the reaction Mo((CH3)3CN)2(N(CH3)2)2* → Mo(CH3C(CH2)(CH3)N)((CH3)3CN)(N(CH3)2)2* + H* on Mo(110) precovered with 1.1 (CH3)3CN per nm², 1.75 nm² cell by harmonic transition-state theory on r2SCAN+rVV10//rev-vdW-DF2 (remark: the same calculation in rev-vdW-DF2 missed its lab check on clean surfaces' barriers; may be too fast, as any rise to the separated fragments isn't counted) => base-10 logarithm of the reaction probability per incident gas molecule at 300 °C, if not blocked by the layer 0.0
reaction NH3* → NH2* + H* on Ru(0001) precovered with 1.9 chd per nm², 1.59 nm² cell, chd: 1,3-cyclohexadiene by harmonic transition-state theory on rev-vdW-DF2 (remark: this method missed its lab check on clean surfaces' barriers; any barrier to entering the layer is left out) => base-10 logarithm of the reaction probability per incident gas molecule at 300 °C, if not blocked by the layer -3.4